First-principles data

C1 Ge9 in R3m | GFN1-xTB (tight binding) | calculated band gap 0.00 eV
As2 Ba3 Be3 H3 P1 in R3 | LDA | calculated band gap 1.29 eV